We ran WC on LaAgNiZn (space group R3m) and found that its ΔE_f is -0.3 eV/atom.